Computed values

Compound; Case; Method; Remark; Result
complexation equilibrium [Cu(H2O)6]²⁺ + H2PO4⁻ ⇌ [Cu(H2PO4)(H2O)5]⁺ + H2O in water; ligand, in any protonation state: phosphate; PBE0-D3(BJ)/SMD//B3LYP-D4 with no outer waters; "the same calculation in ωB97M-V/SMD missed its lab check; the method's mean absolute error on like measurements is 8.8 log units"; log₁₀ K_bind (25 °C) 7.0
near-surface N diffusion into the Si-terminated C54-TiSi2(111) slab; axes a < b < c, the most weakly bound atom of an adsorbed layer of 4.4 N atoms/nm² (3 per cell), with the others left on the surface, from its most stable site on the surface to that up to 2.15 Å deep; RPBE + harmonic transition-state theory on rescaled rev-vdW-DF2 geometries and vibrations; "not checked against measurements; the clean surface is partly reconstructed"; "log₁₀(k/s⁻¹) at 200 °C -2.8; log₁₀(k/s⁻¹) at 300 °C -0.1; log₁₀(k/s⁻¹) at 400 °C 1.9"